Calculated properties

Crystal, Space group, Case, Theory, Remark, Result
rhombohedral perovskite LaNiO₃, -, "vanadium substitutional on nickel, 25% V", r2SCAN, "doubtful: the average over energy may be far from the value at the Fermi level itself, and can even change the other way", DOS within ~0.4 eV of EF 0.230 states/eV per atom; spin polarization near EF 53.93 %
C15 TaCo₂, Fd-3m, -, LDA, -, DOS within ~0.4 eV of EF 1.518 states/eV per atom; spin polarization near EF -6.92 %; maximum local spin moment 0.225 μ_B
LaYSbO₂, I4mm, "neutral lanthanum antisite on the yttrium site, 25-atom cell", r2SCAN+SOC, -, DOS within ~0.4 eV of EF 0.161 states/eV per atom
Ti₂Ru₃RhAl₂, Pmm2, -, HSE06, -, DOS within ~0.4 eV of EF 0.248 states/eV per atom
PtNiCu₆, C2/m, "neutral nickel antisite on the platinum site, 32-atom cell", HISS, -, DOS within ~0.4 eV of EF 0.240 states/eV per atom
HfTi₂C₂N, P3m1, "neutral nitrogen antisite on the carbon site (next to 6 Ti), 54-atom cell", rev-vdW-DF2, -, DOS within ~0.4 eV of EF 0.236 states/eV per atom
TiAl, P3m1, "Ta substituting for Ti (site 1 of 5), 1 in 20", r2SCAN, -, DOS within ~0.4 eV of EF 0.819 states/eV per atom
In₁₅GeN₁₂As₄, Fmm2, -, TM, -, DOS within ~0.4 eV of EF 0.087 states/eV per atom